gallium zinc oxide (amorphous, 1 Ga per 2 Zn), Zn atom (bonded to 3 O and 1 H; to 4 O without the defect; 1.69 Å from the defect) at an O vacancy with one H 3.9 Å away (charge -1; as H on metal; the missing O was bonded to 4 Zn; the metals nearest to the vacant site are Zn at 1.6 Å, Zn at 1.8 Å, Zn at 1.9 Å, Zn at 2.1 Å and Zn at 2.9 Å) by r²SCAN (remark: such values missed their lab check; a learned potential made the glass; it may ionize in a larger cell; metals trap two of the electrons, and in HSE06 such forms are almost never as stable as charge +1) => ⁶⁷Zn quadrupolar coupling constant C_Q 19.7 MHz, quadrupolar asymmetry parameter η_Q 0.54
amorphous In-Zn oxide (In:Zn = 1:3), Zn atom (bonded to 4 O; 3.27 Å from the defect) at an O vacancy holding two H (charge +2; as one H on metal and a hydroxyl; the missing O was bonded to 4 Zn; nearest metals Zn at 1.9 Å, Zn at 1.9 Å, Zn at 2.1 Å, Zn at 3.2 Å and Zn at 3.4 Å) by LAK on r2SCAN geometries (remark: such values missed their lab check; a learned potential made the glass; the sign means little, as η is near 1) => ⁶⁷Zn quadrupolar coupling constant C_Q 12.9 MHz
indium zinc oxide (amorphous, 1 In per 2 Zn), Zn atom (bonded to 4 O; 2.63 Å from the defect) at interstitial H (charge -1; as H on metal; nearest metals Zn at 1.7 Å, Zn at 1.7 Å, Zn at 2.6 Å, Zn at 2.7 Å and Zn at 2.9 Å) by HSE06 on r2SCAN geometries (remark: such values missed their lab check; a learned potential made the glass; usually not the lowest form at this charge; includes a lasting rearrangement of the glass) => ⁶⁷Zn quadrupolar coupling constant C_Q 21.9 MHz
amorphous Ga-Zn oxide (Ga:Zn = 1:1), Zn atom (bonded to 5 O; 2.56 Å from the defect) at interstitial H (charge +1; as a hydroxyl; nearest metals Ga at 2.4 Å, Zn at 2.6 Å, Zn at 2.6 Å, Ga at 2.6 Å and Zn at 2.7 Å) by r²SCAN (remark: such values missed their lab check; a learned potential made the glass) => ⁶⁷Zn quadrupolar coupling constant C_Q -36.6 MHz, quadrupolar asymmetry parameter η_Q 0.57
gallium zinc oxide (amorphous, 1 Ga per 5 Zn), Zn atom (bonded to 4 O; 2.47 Å from the defect) at interstitial H (charge -1; as a hydroxyl; nearest metals Zn at 2.5 Å, Zn at 2.5 Å, Zn at 2.8 Å, Zn at 2.9 Å and Ga at 3.0 Å) by r²SCAN (remark: such values missed their lab check; a learned potential made the glass; metals trap two of the electrons, and in HSE06 such forms are almost never as stable as charge +1; includes a lasting rearrangement of the glass) => ⁶⁷Zn quadrupolar coupling constant C_Q 14.9 MHz, quadrupolar asymmetry parameter η_Q 0.18
indium zinc oxide (amorphous, 1 In per 5 Zn), Zn atom (bonded to 5 O; 3.30 Å from the defect) at interstitial H (charge -1; as H on metal; nearest metals Zn at 1.7 Å, Zn at 1.7 Å, Zn at 1.7 Å, Zn at 3.3 Å and Zn at 3.4 Å) by HSE06 on r2SCAN geometries (remark: such values missed their lab check; a learned potential made the glass; usually not the lowest form at this charge; the sign means little, as η is near 1) => ⁶⁷Zn quadrupolar coupling constant C_Q -8.4 MHz
gallium zinc oxide (amorphous, 2 Ga per 1 Zn), Zn atom (bonded to 4 O at 1.92 to 2.06 Å), pristine structure from quench run 7 by LAK on r2SCAN geometries (remark: such values missed their lab check; a learned potential made the glass) => ⁶⁷Zn quadrupolar coupling constant C_Q 17.0 MHz
amorphous indium gallium zinc oxide with an atomic ratio of In:Ga:Zn = 1:3:6, Zn atom (bonded to 4 O; 2.37 Å from the defect) at interstitial H (charge +1; as a hydroxyl; nearest metals Zn at 2.4 Å, Zn at 2.4 Å, Zn at 2.5 Å, Ga at 2.6 Å and Zn at 2.6 Å) by r²SCAN (remark: such values missed their lab check; a learned potential made the glass) => ⁶⁷Zn quadrupolar coupling constant C_Q 26.2 MHz, quadrupolar asymmetry parameter η_Q 0.77